DFT results

cubic strontium hafnate, under an applied pressure of 6 GPa by BLYP -> effective mass of electrons 0.49 mₑ
CrMoO$_{6}$ in Amm2, no. 38, +3.6% (001) biaxial strain by DFT-r2SCAN -> effective mass of electrons 1.91 mₑ